Simulation summary

crystal & space group & case & functional & remark & result \\
\hline
tetragonal Zr$_{3}$Ni$_{4}$Bi$_{2}$Sb$_{2}$ & I-42m, #121 & mobile holes (h⁺) & HSE06 with spin–orbit coupling & - & Seebeck coefficient at 900 K and a carrier concentration of 1e+18 cm⁻³ 1 uV/K; Seebeck coefficient at 900 K and a carrier concentration of 1e+19 cm⁻³ 308 uV/K; Seebeck coefficient at 900 K and a carrier concentration of 1e+20 cm⁻³ 261 uV/K; Seebeck coefficient at 900 K and a carrier concentration of 1e+21 cm⁻³ 109 uV/K \\
rhombohedral MgSc$_{2}$HfS$_{6}$ & R3, #146 & n-type carriers & r2SCAN with spin–orbit coupling & - & Seebeck coefficient at 900 K and a carrier concentration of 1e+18 cm⁻³ -815 uV/K; Seebeck coefficient at 900 K and a carrier concentration of 1e+19 cm⁻³ -617 uV/K; Seebeck coefficient at 900 K and a carrier concentration of 1e+20 cm⁻³ -419 uV/K; Seebeck coefficient at 900 K and a carrier concentration of 1e+21 cm⁻³ -223 uV/K \\
tetragonal K$_{3}$PtH$_{5}$ & P4/mbm, #127 & mobile holes (h⁺) & HSE06 with spin–orbit coupling & - & Seebeck coefficient at 900 K and a carrier concentration of 1e+18 cm⁻³ 774 uV/K; Seebeck coefficient at 900 K and a carrier concentration of 1e+19 cm⁻³ 575 uV/K; Seebeck coefficient at 900 K and a carrier concentration of 1e+20 cm⁻³ 379 uV/K; Seebeck coefficient at 900 K and a carrier concentration of 1e+21 cm⁻³ 198 uV/K \\
CsKNa2Li12Si4O16 & I4/m & electrons & HSE06 with spin–orbit coupling & - & Seebeck coefficient at 900 K and a carrier concentration of 1e+18 cm⁻³ -556 uV/K; Seebeck coefficient at 900 K and a carrier concentration of 1e+19 cm⁻³ -359 uV/K; Seebeck coefficient at 900 K and a carrier concentration of 1e+20 cm⁻³ -174 uV/K \\
hexagonal InAl$_{11}$O$_{17}$ & P6$_{3}$/mmc, #194 & mobile holes (h⁺) & HSE06 with spin–orbit coupling & - & Seebeck coefficient at 900 K and a carrier concentration of 1e+18 cm⁻³ 767 uV/K; Seebeck coefficient at 900 K and a carrier concentration of 1e+19 cm⁻³ 569 uV/K; Seebeck coefficient at 900 K and a carrier concentration of 1e+20 cm⁻³ 370 uV/K; Seebeck coefficient at 900 K and a carrier concentration of 1e+21 cm⁻³ 164 uV/K \\
Rb2TiF6 & P63mc & holes & r2SCAN with spin–orbit coupling & The holes are so heavy that they may hop rather than move in bands, which the calculation assumes & Seebeck coefficient at 900 K and a carrier concentration of 1e+18 cm⁻³ 935 uV/K; Seebeck coefficient at 900 K and a carrier concentration of 1e+19 cm⁻³ 736 uV/K; Seebeck coefficient at 900 K and a carrier concentration of 1e+20 cm⁻³ 538 uV/K; Seebeck coefficient at 900 K and a carrier concentration of 1e+21 cm⁻³ 339 uV/K \\
tetragonal CdGa$_{2}$SnAs$_{4}$ & I-42m, #121 & mobile holes (h⁺) & r2SCAN with spin–orbit coupling & The undoped crystal's own electrons and holes change the coefficient by 10 μV/K or more up to 10¹⁹ per cm³ at 600 K and up to 10¹⁹ at 900 K, and the second set's often at heavier doping and lower temperature too. Those values, of which some even have their sign reversed, hang on the gap, and on giving electrons and holes the same relaxation time. r2SCAN usually makes a gap too narrow. HSE06 gives these bands a gap of 0.57 eV & Seebeck coefficient at 900 K and a carrier concentration of 1e+18 cm⁻³ -78 uV/K; Seebeck coefficient at 900 K and a carrier concentration of 1e+19 cm⁻³ 234 uV/K; Seebeck coefficient at 900 K and a carrier concentration of 1e+20 cm⁻³ 248 uV/K; Seebeck coefficient at 900 K and a carrier concentration of 1e+21 cm⁻³ 111 uV/K \\
hexagonal ordered WSe$_{1.5}$S$_{0.5}$ & P-6m2, #187 & mobile holes (h⁺) & HSE06 with spin–orbit coupling & - & Seebeck coefficient at 900 K and a carrier concentration of 1e+18 cm⁻³ 236 uV/K; Seebeck coefficient at 900 K and a carrier concentration of 1e+19 cm⁻³ 430 uV/K; Seebeck coefficient at 900 K and a carrier concentration of 1e+20 cm⁻³ 246 uV/K; Seebeck coefficient at 900 K and a carrier concentration of 1e+21 cm⁻³ 84 uV/K \\
orthorhombic La$_{3}$SbO$_{7}$ & Cmcm, #63 & mobile holes (h⁺) & HSE06 with spin–orbit coupling & - & Seebeck coefficient at 900 K and a carrier concentration of 1e+18 cm⁻³ 750 uV/K; Seebeck coefficient at 900 K and a carrier concentration of 1e+19 cm⁻³ 552 uV/K; Seebeck coefficient at 900 K and a carrier concentration of 1e+20 cm⁻³ 355 uV/K; Seebeck coefficient at 900 K and a carrier concentration of 1e+21 cm⁻³ 165 uV/K \\
monoclinic AgTeSe$_{3}$ & C2/m, #12 & mobile holes (h⁺) & HSE06 with spin–orbit coupling & - & Seebeck coefficient at 900 K and a carrier concentration of 1e+18 cm⁻³ -89 uV/K; Seebeck coefficient at 900 K and a carrier concentration of 1e+19 cm⁻³ -58 uV/K; Seebeck coefficient at 900 K and a carrier concentration of 1e+20 cm⁻³ 150 uV/K; Seebeck coefficient at 900 K and a carrier concentration of 1e+21 cm⁻³ 55 uV/K \\
RbK2PdF5 & No. 127 & mobile electrons & r2SCAN with spin–orbit coupling & The electrons are so heavy that they may hop rather than move in bands, which the calculation assumes & Seebeck coefficient at 900 K and a carrier concentration of 1e+18 cm⁻³ -813 uV/K; Seebeck coefficient at 900 K and a carrier concentration of 1e+19 cm⁻³ -615 uV/K; Seebeck coefficient at 900 K and a carrier concentration of 1e+20 cm⁻³ -416 uV/K; Seebeck coefficient at 900 K and a carrier concentration of 1e+21 cm⁻³ -211 uV/K \\
tetragonal PtSnO$_{4}$ & I4$_{1}$md, #109 & mobile holes (h⁺) & r2SCAN with spin–orbit coupling & The undoped crystal's own electrons and holes change the coefficient by 10 μV/K or more up to 10¹⁸ per cm³ at 900 K, and the second set's often at heavier doping and lower temperature too. Those values hang on the gap, and on giving electrons and holes the same relaxation time. r2SCAN usually makes a gap too narrow. HSE06 gives these bands a gap of 2.63 eV & Seebeck coefficient at 900 K and a carrier concentration of 1e+18 cm⁻³ 491 uV/K; Seebeck coefficient at 900 K and a carrier concentration of 1e+19 cm⁻³ 628 uV/K; Seebeck coefficient at 900 K and a carrier concentration of 1e+20 cm⁻³ 434 uV/K; Seebeck coefficient at 900 K and a carrier concentration of 1e+21 cm⁻³ 235 uV/K \\
D022 vanadium trialuminide & - & mobile holes (h⁺) & r2SCAN with spin–orbit coupling & The undoped crystal's own electrons and holes change the coefficient by 10 μV/K or more up to 10²¹ per cm³ at 300 K, up to 10²¹ at 600 K and up to 10²¹ at 900 K, and the second set's often at heavier doping and lower temperature too. Those values hang on the overlap, and on giving electrons and holes the same relaxation time. HSE06 gives these bands no gap & Seebeck coefficient at 900 K and a carrier concentration of 1e+18 cm⁻³ 5 uV/K; Seebeck coefficient at 900 K and a carrier concentration of 1e+19 cm⁻³ 5 uV/K; Seebeck coefficient at 900 K and a carrier concentration of 1e+20 cm⁻³ 11 uV/K; Seebeck coefficient at 900 K and a carrier concentration of 1e+21 cm⁻³ 58 uV/K \\
orthorhombic BaGeN$_{2}$ & Cmce, #64 & mobile holes (h⁺) & r2SCAN with spin–orbit coupling & - & Seebeck coefficient at 900 K and a carrier concentration of 1e+18 cm⁻³ 778 uV/K; Seebeck coefficient at 900 K and a carrier concentration of 1e+19 cm⁻³ 580 uV/K; Seebeck coefficient at 900 K and a carrier concentration of 1e+20 cm⁻³ 384 uV/K; Seebeck coefficient at 900 K and a carrier concentration of 1e+21 cm⁻³ 206 uV/K \\
tetragonal Ga$_{2}$AlSb$_{3}$ & I-4m2, #119 & n-type carriers & r2SCAN with spin–orbit coupling & The undoped crystal's own electrons and holes change the coefficient by 10 μV/K or more up to 10¹⁸ per cm³ at 900 K, and the second set's often at heavier doping and lower temperature too. Those values hang on the gap, and on giving electrons and holes the same relaxation time. r2SCAN usually makes a gap too narrow. HSE06 gives these bands a gap of 0.96 eV & Seebeck coefficient at 900 K and a carrier concentration of 1e+18 cm⁻³ -435 uV/K; Seebeck coefficient at 900 K and a carrier concentration of 1e+19 cm⁻³ -399 uV/K; Seebeck coefficient at 900 K and a carrier concentration of 1e+20 cm⁻³ -216 uV/K; Seebeck coefficient at 900 K and a carrier concentration of 1e+21 cm⁻³ -90 uV/K \\
trigonal GaGeO$_{3}$ & P-31m, #162 & n-type carriers & r2SCAN with spin–orbit coupling & - & Seebeck coefficient at 900 K and a carrier concentration of 1e+18 cm⁻³ -484 uV/K; Seebeck coefficient at 900 K and a carrier concentration of 1e+19 cm⁻³ -289 uV/K; Seebeck coefficient at 900 K and a carrier concentration of 1e+20 cm⁻³ -119 uV/K \\
rhombohedral LaBiO$_{3}$ & R3c, #161 & mobile holes (h⁺) & r2SCAN with spin–orbit coupling & - & Seebeck coefficient at 900 K and a carrier concentration of 1e+18 cm⁻³ 854 uV/K; Seebeck coefficient at 900 K and a carrier concentration of 1e+19 cm⁻³ 656 uV/K; Seebeck coefficient at 900 K and a carrier concentration of 1e+20 cm⁻³ 457 uV/K; Seebeck coefficient at 900 K and a carrier concentration of 1e+21 cm⁻³ 258 uV/K \\
rhombohedral CdInSbS & R3m, #160 & n-type carriers & HSE06 with spin–orbit coupling & - & Seebeck coefficient at 900 K and a carrier concentration of 1e+18 cm⁻³ -12 uV/K; Seebeck coefficient at 900 K and a carrier concentration of 1e+19 cm⁻³ -81 uV/K; Seebeck coefficient at 900 K and a carrier concentration of 1e+20 cm⁻³ -78 uV/K \\
half-Heusler ScPdBi & - & n-type carriers & r2SCAN with spin–orbit coupling & The undoped crystal's own electrons and holes change the coefficient by 10 μV/K or more up to 10¹⁹ per cm³ at 300 K, up to 10²⁰ at 600 K and up to 10²⁰ at 900 K, and the second set's often at heavier doping and lower temperature too. Those values, of which some even have their sign reversed, hang on the gap, and on giving electrons and holes the same relaxation time. HSE06 gives these bands a gap of 0.24 eV & Seebeck coefficient at 900 K and a carrier concentration of 1e+18 cm⁻³ 5 uV/K; Seebeck coefficient at 900 K and a carrier concentration of 1e+19 cm⁻³ -9 uV/K; Seebeck coefficient at 900 K and a carrier concentration of 1e+20 cm⁻³ -136 uV/K; Seebeck coefficient at 900 K and a carrier concentration of 1e+21 cm⁻³ -159 uV/K \\
AgAl5Te8 & P-42m & electrons & HSE06 with spin–orbit coupling & - & Seebeck coefficient at 900 K and a carrier concentration of 1e+18 cm⁻³ -679 uV/K; Seebeck coefficient at 900 K and a carrier concentration of 1e+19 cm⁻³ -481 uV/K; Seebeck coefficient at 900 K and a carrier concentration of 1e+20 cm⁻³ -289 uV/K; Seebeck coefficient at 900 K and a carrier concentration of 1e+21 cm⁻³ -125 uV/K \\
tetragonal Ba$_{2}$Ca$_{2}$As$_{2}$O & I4/mmm, #139 & mobile holes (h⁺) & HSE06 with spin–orbit coupling & - & Seebeck coefficient at 900 K and a carrier concentration of 1e+18 cm⁻³ 540 uV/K; Seebeck coefficient at 900 K and a carrier concentration of 1e+19 cm⁻³ 357 uV/K; Seebeck coefficient at 900 K and a carrier concentration of 1e+20 cm⁻³ 184 uV/K; Seebeck coefficient at 900 K and a carrier concentration of 1e+21 cm⁻³ 93 uV/K \\
Ni2In-type calcium difluoride & P6$_{3}$/mmc, #194 & n-type carriers & HSE06 with spin–orbit coupling & - & Seebeck coefficient at 900 K and a carrier concentration of 1e+18 cm⁻³ -576 uV/K; Seebeck coefficient at 900 K and a carrier concentration of 1e+19 cm⁻³ -379 uV/K; Seebeck coefficient at 900 K and a carrier concentration of 1e+20 cm⁻³ -191 uV/K \\
rhombohedral ZnGaPS & R3m, #160 & n-type carriers & r2SCAN with spin–orbit coupling & - & Seebeck coefficient at 900 K and a carrier concentration of 1e+18 cm⁻³ -642 uV/K; Seebeck coefficient at 900 K and a carrier concentration of 1e+19 cm⁻³ -444 uV/K; Seebeck coefficient at 900 K and a carrier concentration of 1e+20 cm⁻³ -257 uV/K; Seebeck coefficient at 900 K and a carrier concentration of 1e+21 cm⁻³ -123 uV/K \\
CaMgS2 & R-3m & electrons & r2SCAN with spin–orbit coupling & - & Seebeck coefficient at 900 K and a carrier concentration of 1e+18 cm⁻³ -653 uV/K; Seebeck coefficient at 900 K and a carrier concentration of 1e+19 cm⁻³ -455 uV/K; Seebeck coefficient at 900 K and a carrier concentration of 1e+20 cm⁻³ -261 uV/K; Seebeck coefficient at 900 K and a carrier concentration of 1e+21 cm⁻³ -99 uV/K \\
trigonal BaCa$_{2}$MgSi$_{2}$O$_{8}$ & P-3, #147 & mobile holes (h⁺) & HSE06 with spin–orbit coupling & The holes are so heavy that they may hop rather than move in bands, which the calculation assumes & Seebeck coefficient at 900 K and a carrier concentration of 1e+18 cm⁻³ 868 uV/K; Seebeck coefficient at 900 K and a carrier concentration of 1e+19 cm⁻³ 670 uV/K; Seebeck coefficient at 900 K and a carrier concentration of 1e+20 cm⁻³ 472 uV/K; Seebeck coefficient at 900 K and a carrier concentration of 1e+21 cm⁻³ 274 uV/K \\
orthorhombic aluminium thiophosphate & I222, #23 & mobile holes (h⁺) & HSE06 with spin–orbit coupling & - & Seebeck coefficient at 900 K and a carrier concentration of 1e+18 cm⁻³ 763 uV/K; Seebeck coefficient at 900 K and a carrier concentration of 1e+19 cm⁻³ 565 uV/K; Seebeck coefficient at 900 K and a carrier concentration of 1e+20 cm⁻³ 367 uV/K; Seebeck coefficient at 900 K and a carrier concentration of 1e+21 cm⁻³ 172 uV/K \\
monoclinic strontium hexahydroxozincate & P2$_{1}$/c, #14 & n-type carriers & r2SCAN with spin–orbit coupling & - & Seebeck coefficient at 900 K and a carrier concentration of 1e+18 cm⁻³ -523 uV/K; Seebeck coefficient at 900 K and a carrier concentration of 1e+19 cm⁻³ -326 uV/K; Seebeck coefficient at 900 K and a carrier concentration of 1e+20 cm⁻³ -147 uV/K \\
orthorhombic CdBeTe$_{2}$ & Pmn2$_{1}$, #31 & n-type carriers & HSE06 with spin–orbit coupling & - & Seebeck coefficient at 900 K and a carrier concentration of 1e+18 cm⁻³ -585 uV/K; Seebeck coefficient at 900 K and a carrier concentration of 1e+19 cm⁻³ -389 uV/K; Seebeck coefficient at 900 K and a carrier concentration of 1e+20 cm⁻³ -215 uV/K; Seebeck coefficient at 900 K and a carrier concentration of 1e+21 cm⁻³ -112 uV/K \\
MgSiAsP & Cc & holes & r2SCAN with spin–orbit coupling & - & Seebeck coefficient at 900 K and a carrier concentration of 1e+18 cm⁻³ 730 uV/K; Seebeck coefficient at 900 K and a carrier concentration of 1e+19 cm⁻³ 532 uV/K; Seebeck coefficient at 900 K and a carrier concentration of 1e+20 cm⁻³ 342 uV/K; Seebeck coefficient at 900 K and a carrier concentration of 1e+21 cm⁻³ 169 uV/K \\
monoclinic Ca$_{2}$ZnF$_{6}$ & P2$_{1}$/c, #14 & mobile holes (h⁺) & HSE06 with spin–orbit coupling & The holes are so heavy that they may hop rather than move in bands, which the calculation assumes & Seebeck coefficient at 900 K and a carrier concentration of 1e+18 cm⁻³ 885 uV/K; Seebeck coefficient at 900 K and a carrier concentration of 1e+19 cm⁻³ 686 uV/K; Seebeck coefficient at 900 K and a carrier concentration of 1e+20 cm⁻³ 488 uV/K; Seebeck coefficient at 900 K and a carrier concentration of 1e+21 cm⁻³ 290 uV/K \\
defect chalcopyrite magnesium gallium selenide & - & n-type carriers & HSE06 with spin–orbit coupling & - & Seebeck coefficient at 900 K and a carrier concentration of 1e+18 cm⁻³ -441 uV/K; Seebeck coefficient at 900 K and a carrier concentration of 1e+19 cm⁻³ -249 uV/K; Seebeck coefficient at 900 K and a carrier concentration of 1e+20 cm⁻³ -105 uV/K \\
tetragonal BiIn$_{2}$Te$_{4}$ & P4/nnc, #126 & n-type carriers & HSE06 with spin–orbit coupling & - & Seebeck coefficient at 900 K and a carrier concentration of 1e+18 cm⁻³ -251 uV/K; Seebeck coefficient at 900 K and a carrier concentration of 1e+19 cm⁻³ -518 uV/K; Seebeck coefficient at 900 K and a carrier concentration of 1e+20 cm⁻³ -327 uV/K; Seebeck coefficient at 900 K and a carrier concentration of 1e+21 cm⁻³ -124 uV/K \\